Q: What does Boltzmann equation in r²SCAN give for MgBe2Te3 (Cc)?
A: The wave-like tunneling fraction of the lattice thermal conductivity at room temperature calculated with r2SCAN is 0.77 %, the lattice thermal conductivity anisotropy ratio κ_max/κ_min at room temperature (BTE, r2SCAN) is 1.08, the lowest principal lattice thermal conductivity at room temperature from the phonon Boltzmann equation with r2SCAN force constants is 14.66 W m⁻¹ K⁻¹, the mean phonon Γ/ω (r2SCAN, 300 K) is 0.6 % and the orientation-averaged phonon thermal conductivity at room temperature from r²SCAN Boltzmann transport calculations is 15.29 W m⁻¹ K⁻¹.